{"formula": "orthorhombic V5Be2B4", "sg": "Immm", "case": "spin-restricted", "xc": "r2SCAN meta-GGA", "ΔH_f [eV atom⁻¹]": -0.62}
{"formula": "TeSe2", "sg": "P2/m", "xc": "r2SCAN+D4", "net magnetic moment μ [μ_B/atom]": 0.00}
{"formula": "rhombohedral BaTaF7", "sg": "R3", "xc": "DFT (PBE)", "volumetric mass density [g cm⁻³]": 5.54, "energy above the convex hull of competing phases [meV/atom]": 21, "cohesive energy [eV atom⁻¹]": 5.54}
{"formula": "MgNiZnSn", "sg": "F-43m", "xc": "r2SCAN meta-GGA", "atomic volume [A^3/atom]": 16.1}
{"formula": "monoclinic Cs2VCl4F2", "sg": "C2/m", "xc": "r2SCAN+rVV10", "net magnetic moment μ [μ_B/atom]": 0.00}
{"formula": "hexagonal TaReSi", "sg": "P-62m", "xc": "r2SCAN meta-GGA", "atomic volume [A^3/atom]": 14.7}
{"formula": "tetragonal Eu2Pd3AuGa4", "sg": "P-4m2", "xc": "r2SCAN meta-GGA", "remark": "the magnetic order is undecided", "net magnetic moment μ [μ_B/atom]": 0.00}
{"formula": "monoclinic CdNi2O3", "sg": "P21/m", "xc": "r2SCAN+U", "net magnetic moment μ [μ_B/atom]": 0.00}
{"formula": "hexagonal CaTl2P2", "sg": "P63/mmc", "xc": "r2SCAN meta-GGA", "ΔH_f [eV atom⁻¹]": -0.46}
{"formula": "tetragonal Ta3Al2", "sg": "P4/mbm", "xc": "r2SCAN meta-GGA", "net magnetic moment μ [μ_B/atom]": 0.00}
{"formula": "AcZn2Si2", "sg": "I4/mmm", "xc": "r2SCAN+rVV10", "ΔH_f [eV atom⁻¹]": -0.42}
{"formula": "monoclinic Na3LuCl6", "sg": "P21/c", "xc": "HSE06 hybrid DFT", "atomic volume [A^3/atom]": 25.3}
{"formula": "hexagonal SnMo3S3", "sg": "P63/m", "xc": "r2SCAN+rVV10", "atomic volume [A^3/atom]": 18.4}
{"formula": "tavorite LiFe(SO4)F", "xc": "the removal of an element (r2SCAN+U, with a rival that only a learned potential relaxed), in part estimated by learned potentials", "energy above the convex hull of competing phases for the host emptied of all lithium [meV/atom]": -8, "E_hull after complete Li extraction [meV/atom]": -8}
{"formula": "tetragonal TaV2Re3", "sg": "P4/mmm", "case": "spin-restricted", "xc": "r2SCAN meta-GGA", "atomic volume [A^3/atom]": 14.6}
{"formula": "tetragonal Fe6RhAs", "sg": "I4/mmm", "xc": "r2SCAN meta-GGA", "atomic volume [A^3/atom]": 12.7}
{"formula": "cubic Co2TiGa", "sg": "Fm-3m", "xc": "r2SCAN meta-GGA", "bulk modulus K [GPa]": 176}
{"formula": "L12 NbRu3", "sg": "Pm-3m", "xc": "DFT (PBE)", "net magnetic moment μ [μ_B/atom]": 0.00}
{"formula": "rhombohedral KGd4O2N3", "sg": "R-3m", "xc": "HSE06 hybrid DFT", "atomic volume [A^3/atom]": 15.9}
{"formula": "zircon-type LuVO4", "sg": "I41/amd", "xc": "r2SCAN+rVV10", "volumetric mass density [g cm⁻³]": 6.35, "energy above the convex hull of competing phases [meV/atom]": -204, "cohesive energy [eV atom⁻¹]": 6.78, "observed": "density 6.23 g/cm³ (zircon type)"}
{"formula": "hexagonal LiF·3H2O", "sg": "P6322", "xc": "r2SCAN+rVV10", "volumetric mass density [g cm⁻³]": 1.49, "energy above the convex hull of competing phases [meV/atom]": 33, "cohesive energy [eV atom⁻¹]": 3.70}
{"formula": "Mg2Ni3Be", "sg": "P63/mmc", "xc": "r2SCAN meta-GGA", "bulk modulus K [GPa]": 126}
{"formula": "Na2NiCoO4", "sg": "P2/c", "xc": "r2SCAN meta-GGA", "volumetric mass density [g cm⁻³]": 4.97, "energy above the convex hull of competing phases [meV/atom]": 7, "cohesive energy [eV atom⁻¹]": 4.35}
{"formula": "vacancy-ordered double perovskite Cs2ZrBr6", "xc": "rev-vdW-DF2", "energy of decomposition with release of solid Br [eV per Br atom]": 2.02}
{"formula": "BeHBO3", "sg": "Cc", "xc": "HSE06 hybrid DFT", "theoretical energy gap [eV]": 8.57}
{"formula": "rhombohedral (C2N2)(Cl2)", "sg": "R-3m", "xc": "r2SCAN+D4", "volumetric mass density [g cm⁻³]": 1.75, "energy above the convex hull of competing phases [meV/atom]": 555}
{"formula": "hexagonal La2NiAlI", "sg": "P63/mmc", "case": "spin-restricted", "xc": "r2SCAN meta-GGA", "volumetric mass density [g cm⁻³]": 5.71, "cohesive energy [eV atom⁻¹]": 4.37}
{"formula": "tetragonal Tl2HgGeTe4", "sg": "I-42m", "xc": "r2SCAN+rVV10", "Debye velocity v_D [km/s]": 1.42, "highest acoustic velocity v_max over all propagation directions [km/s]": 2.73, "lowest elastic wave velocity along any direction [km/s]": 1.03, "longitudinal acoustic impedance of the polycrystalline aggregate [MRayl]": 18.7, "amorphous limit of the lattice thermal conductivity at room temperature from the Cahill model [W/(m·K)]": 0.27}
{"formula": "monoclinic K2Li2PbO4", "sg": "C2/m", "xc": "r2SCAN meta-GGA", "energy required to liberate one O2 molecule [eV per molecule]": 2.83, "relative mass loss Δm/m_0 for the first O2 release step [%]": 4.4}
{"formula": "rhombohedral RbMg2Zn2As3", "sg": "R-3m", "xc": "r2SCAN meta-GGA", "atomic volume [A^3/atom]": 24.1}
{"formula": "RuIrO4", "sg": "I41md", "xc": "r2SCAN meta-GGA", "net magnetic moment μ [μ_B/atom]": 0.00}
{"formula": "rhombohedral Fe4Co3Ni", "sg": "R-3m", "case": "transition: Curie", "xc": "PBE linear response, Monte Carlo", "Curie point from linear-response theory [K]": 1639}